Calculated properties

Q: What does HSE06 give for CsCaPuBr6 in P-31c?
A: The theoretical electronic band gap is 3.52 eV.

Task: estimate the r2SCAN result for Pr3Ni6Si2 in Im-3m.
Answer: interstitial electron count per f.u. 0.11